DFT results

low-cristobalite SiO2 (101) facet terminated by single silanols at 4.9/nm², O atom (in C2H7HfO3; bonded to H and Hf; accepting an H bond from O) of the adsorbed product of the step O-Hf(OMe)3* + H2O → O-Hf(OH)(OMe)2* + MeOH (earlier: Hf(OMe)4 monomer binds at O-H and loses OMe as MeOH), surface coverage 0.61 nm⁻²; r2SCAN on r2SCAN+rVV10 geometries (remark: the product may have lower forms); ground-state QTAIM charge of O -1.33 e; q_Bader(O) with the core hole (hole charge included) -0.78 e; increase in the adsorbate's Bader electron population with the core hole (an overestimate of the charge transfer) 0.15
otherwise H-covered Si(001)-2×1, reaction B(CH3)3(g) → B(CH3)2* + CH3* (dissociative adsorption) at the two atoms of one dimer (bare Si and bare Si), 2.36 nm² cell; transition-state theory on HSE06-D3(BJ)//r2SCAN+rVV10 (remark: r2SCAN+rVV10 missed its lab check on barriers); log10(k/s⁻¹) from the adsorbed state at 800 °C 11.6; log10(k/s⁻¹) from the adsorbed state at 1000 °C 11.7
isolated slab of 6 cation layers cleaved from bulk rutile TiO2 (P42/mnm) along the (101) plane, 2×1 cell, with 2 × (O replaced by 2 F) on each face per 50 Å² cell; r2SCAN+rVV10 (remark: not checked against measurements; the k-mesh can miss a band edge); χ (bulk CBM, two-surface average) 5.98 eV
Ru (0001), bare, reaction [S]* + HfCp(NMe2)3 → NMe2* + [S]Hf(C5H5)(NMe2)2* (HfCp(NMe2)3 = (cyclopentadienyl)tris(dimethylamido)hafnium) at a full inhibitor layer of benzenethiol (bound by PhSH → C6H5* + S* + ½ H2; 1.9 per nm²), A = 1.57 nm², P = 10 Pa; transition-state theory on r2SCAN+rVV10 (remark: not checked against measurements; from a constrained structure, not a true saddle; with estimated vibrations); Arrhenius activation energy at 250 °C, relative to the adsorbed state 1.76 eV; log10 of the prefactor of the reaction from the adsorbed state in s⁻¹ at 250 °C 8.4; log10 of the surface reaction rate constant relative to the adsorbed state, k in s⁻¹, T = 250 °C -8.6; log10 k_r (reverse reaction, k_r in s⁻¹) at 250 °C 2.7; log10(forward TOF / s⁻¹) at 250 °C, without the back reaction -15.6